Within LC-ωPBE-D3(BJ)/SMD//B3LYP-D4, the aqueous Si(OH)F2-GeH3 + HF2⁻ reaction (Si–Ge cleavage, SiGe cluster model) (3 further explicit waters, etchant at 1 mol/L, associative path) (remark: this method missed its lab check; the change with temperature is unreliable; ωB97M-V's barriers for Ge and SiGe are far above those from measured etch rates) is found to have a log10 of the Eyring rate per bond in s⁻¹ (80 °C, 1 mol/L of etchant) of 2.6. Within r2SCAN-D4/SMD//B3LYP-D4, the aqueous cleavage of the Si-Si bond of SiH(OH)-SiH2 in the ring SiH(OH)(SiH2)5 (a cluster model of amorphous silicon) by water (3 further explicit waters, in pure water, direct path with no adduct) (remark: this method missed its lab check; the change with temperature is unreliable) is found to have a log10 of the Eyring rate per bond in s⁻¹ (80 °C, in pure water) of -1.6 and a log10 of the Eyring rate per bond in s⁻¹ (160 °C, in pure water) of -0.6. the breaking of the In-N bond in [In(OH)3-NH2]⁻ (a model cluster for InN under alkaline conditions) by HF in aqueous solution (3 further explicit waters, etchant at 1 mol/L, a path on which the metal first binds the new group) was studied in ωB97M-V/C-PCM//B3LYP-D4 (remark: this method missed its lab check; the metal has fewer neighbors than in many solids, so may react far more easily than its film; the metal may hold too few waters; ωB97M-V's barriers on metals are below measured ones), where its log10 of the Eyring rate per bond in s⁻¹ (25 °C, 1 mol/L of etchant) equals 6.3. the wet-etch step in which aqueous F⁻ breaks the W-N bond of WO2(OH)-NHWO2OH (a surface cluster model of surface-oxidized tungsten nitride) (3 further explicit waters, etchant at 1 mol/L, a path on which the metal first binds the new group) was studied in r2SCAN-D4/SMD//B3LYP-D4 (remark: this method missed its lab check; the change with temperature is unreliable; the metal has fewer neighbors than in many solids, so may react far more easily than its film; the metal may hold too few waters; ωB97M-V's barriers on metals are below measured ones; forms with a further bridge, which can be much lower, were left out), where its log10 of the Eyring rate per bond in s⁻¹ (80 °C, 1 mol/L of etchant) equals 9.6.